{"compound": "V5Fe2Ru", "space_group": "Cmmm", "method": "DFT (r2SCAN)", "remark": "doubtful: the cells may be in different spin or electronic states, so their differences needn't come from the stated change", "density of states within about 0.4 eV of the Fermi level [states/eV per atom]": 0.760, "highest zone-centre vibration of the computed cell [cm⁻¹]": 310.7, "energy of mixing from V5Ru3 and V5Fe3 in the Cmmm structure [meV/atom]": 3.077}
{"compound": "CuMnAs", "space_group": "P4/nmm", "method": "CHGNet 0.3.0 (machine-learned potential)", "remark": "not the ground state", "lowest optical phonon at the zone centre (negative if imaginary) [cm⁻¹]": 51.57}
{"compound": "MgPb3O4", "space_group": "P-43m", "method": "GAM", "mean electron effective mass [m_e]": 0.78}
{"compound": "CaLuNO", "space_group": "Pmma", "method": "DFT (r2SCAN)", "density [g/cm³]": 6.344, "mean distance to the nearest neighbour [Å]": 2.227, "lattice constant a [Å]": 4.734, "lattice constant b [Å]": 3.997, "lattice constant c [Å]": 6.779, "mean distance from the Ca site to its 5 nearest neighbours [Å]": 2.354}